First-principles data

Cr₂Ga₃O₁₂Y₃ (Ia3̄d) | r2SCAN+U | negative of the reaction energy with ice: 0.04 eV per molecule
Ag₂O₁₀PTi₂V (Pna2₁) | r2SCAN+rVV10 | lattice contribution to the thermal conductivity along a at 300 K (Boltzmann transport, r2SCAN functional): 0.85 W/(m K) | lattice thermal conductivity along the b axis at 300 K (BTE, r2SCAN): 0.94 W/(m K) | lattice thermal conductivity along [001] at 300 K obtained by solving the BTE with r2SCAN force constants: 0.97 W/(m K) | mean free path above which phonons carry half of the heat at 300 K (Boltzmann transport, r²SCAN): 0.7 nm | isotopically pure average lattice thermal conductivity at 300 K (r2SCAN, BTE): 0.93 W/(m K) | 4-phonon to total scattering rate ratio for heat-carrying modes (phonon BTE, r2SCAN, 300 K): 18.4 %
GeO₆Ti₂ (P4₂/mnm) | r²SCAN | ρ_calc: 4.85 g/cm^3 | energy above the convex hull of competing phases: 34 meV/atom | cohesive energy (E_coh): 6.16 eV atom⁻¹
Fe₂NiSi₆ (Immm) | r²SCAN | E_form: -0.22 eV atom⁻¹
Ag₃InZn₃ (I4mm), (001) face, another cut of the same face | r²SCAN | surface energy per unit area: 0.75 J/m²
Te₄Y₃ (R3̄m), start: r²SCAN | G0W0@r2SCAN | excited-electron lifetime at 2 eV from one-shot GW: 3.4 fs | electron λ_inel (2 eV, G₀W₀): 1.0 nm | quasihole lifetime at 2 eV from one-shot GW: 11.1 fs | hole λ_inel (2 eV, G₀W₀): 2.1 nm | electron λ_inel (5 eV, G₀W₀): 0.7 nm
chalcopyrite CdP₂Sn (I4̄2d) | r2SCAN+rVV10 | κL along the highest-κ direction at 300 K (r2SCAN, BTE): 16.92 W/(m K)
Al₃Hf₂Sc₄Tc₃ (P4/mmm) | r²SCAN | net magnetic moment μ: 0.00 Bohr magnetons per atom
As₃In₅Se₃ (Pmm2) | strained cells' levels (r2SCAN, without spin-orbit coupling) | electron DP constant: 2.8 eV
Ga4Se3S (P63/mmc) | HSE | calculated minimum vertical gap between the valence and conduction bands: 1.99 eV
AsO₃V (R3̄) | r2SCAN+rVV10 | volume: 13.1 A^3/atom
SiCH₃ (P3̄) | r2SCAN+rVV10 | E_form: -0.16 eV atom⁻¹
BNi₂ (Fm3̄m) | r²SCAN | modulus of rigidity: 83 GPa | Young's modulus (Y): 223 GPa
Cs₂SnTe₄Zn (C2/c) | Slack's formula on r2SCAN+rVV10's elastic constants | κL (Slack, 300 K): 0.1 W/(m K)
AgCl₆CsGe₂ (Pa3̄) | r²SCAN | volume: 30.6 A^3/atom
GaAlSi2As2 (P63mc), (21-30) surface | r2SCAN+rVV10 | surface energy per unit area: 1.19 J/m²